monoclinic hafnium oxide (P2_1/c, #14), W_Hf–O_i center, charge -1, spin 1/2, about C1 symmetry, nucleus: O with 1 W at 1.99 Å and 2 Hf at 2.07 to 2.14 Å, 1.99 Å from the atom with the most spin | HSE06 | principal ¹⁷O hyperfine value (smallest in size) 7.40 MHz | principal ¹⁷O hyperfine value (middle in size) 8.03 MHz | principal ¹⁷O hyperfine value (largest in size) -13.7 MHz | core-polarization part of the isotropic ¹⁷O hyperfine coupling 3.91 MHz